Q: What does DFT-PBEsol give for the band of the O-H stretch of OH bonded to Si (one mode per cell) at the reacting site after the step O-H* + SiMe3(OEt) → O-SiMe2(OEt)* + CH4 on low-cristobalite SiO₂(101) (single-silanol coverage: 4.9 nm⁻²) (cell area 1.6 nm²) (remark: not checked against measurements; the product may have lower forms; rough, from few k-points)?
A: The in-plane IR intensity per cell (x + y) is 410 km/mol.